First-principles data

* SiO2 glass, reaction Si-O + HF → Si-F + H-O of one molecule with one Si-O bond, at one 1.62 Å bond picked for a low transition state, with the attacked Si bonded to 4 O, and the leaving O to 2 Si at an angle of 128° to the bond: rev-vdW-DF2 on r²SCAN+rVV10 geometries (remark: not checked against measurements; a learned potential made the glass) reactant complex energy with respect to the isolated molecule and the empty glass -0.35 eV
* amorphous In-Zn oxide (In:Zn = 1:1), O atom (neighbours Zn at 1.96 Å (which has 4 O), In at 2.08 Å (6 O), In at 2.17 Å (5 O), Zn at 2.31 Å (5 O); 2.68 Å from the defect) at an O vacancy (charge 0; the missing O was bonded to 2 In and 1 Zn; nearest metals In at 1.7 Å, Zn at 1.7 Å, In at 1.8 Å, Zn at 3.4 Å and Zn at 3.5 Å): LAK ΔSCF on r²SCAN geometries (remark: not checked against measurements; a learned potential made the glass) ΔE_B(O 1s) with respect to the pristine-film O average -0.37 eV
* monoclinic hafnium dioxide (P21/c, #14), As replacing O (As_O), charge 0, spin 1/2, on the O site with 3 Hf at a mean 2.08 Å, about C1 symmetry, nucleus: O with 3 Hf at 2.02 to 2.27 Å, 2.64 Å from the atom with the most spin: HSE06 (remark: this charge is never the stable one) l = 1 component of the spin population in the atom's PAW sphere 0.054 electrons
* rock-salt tantalum monocarbide, Sc replacing Ta (Sc_Ta): r2SCAN (remark: not checked against measurements) isotropic elastic dipole (positive for lattice expansion) 2.9 eV
* H substituting for Se in free-standing monolayer 1T-PtSe2: r²SCAN+rVV10 (remark: such values missed their lab check) (1+/0) charge transition level above the VBM 0.39 eV, (1+/0) charge transition level below the CBM 1.18 eV, position of the +1/0 defect transition level relative to E_vac -5.56 eV, (0/1−) charge transition level above the VBM 1.25 eV, (0/1−) charge transition level below the CBM 0.32 eV, position of the 0/-1 defect transition level relative to E_vac -4.70 eV
* indium gallium zinc oxide (InGaZnO4) (P2/m, #10), Ga self-interstitial (Ga_i), Ga and Zn ordered in rows, charge +2, spin 1/2, about Cs symmetry, nucleus: Zn with 5 O at 1.93 to 2.14 Å, 4.81 Å from the atom with the most spin, mean of 2 alike: HSE06 (remark: this charge is never the stable one) spin density integrated over the atom's Voronoi cell 0.005 electrons, s-orbital spin population in the atom's PAW sphere 0.002 electrons, l = 1 component of the spin population in the atom's PAW sphere 0.001 electrons, d-projected spin magnetization within the atom's PAW sphere 0.001 electrons
* In2PtLi (Fm-3m, #225): PBEsol + Boltzmann transport with electron-phonon scattering (remark: the same calculation in r2SCAN missed its lab check on Hall coefficients for a constant mean free path) low-field Hall coefficient R_0 at T = 295 K 1.65 ×10⁻¹⁰ m³/C, Hall mobility limited by electron-phonon scattering at T = 295 K 15 cm² V⁻¹ s⁻¹
* gaseous ScCl3(NHMe2), name: trichloro(dimethylamine)scandium: ωB97X-D3(BJ) zero-point energy E_ZP 2.721 eV